Calculations on PdPt3Al4 (R3) with r²SCAN yield a nearest-neighbour Pt–Al distance of 2.58 Å and a nearest-neighbour Pd–Al distance of 2.59 Å.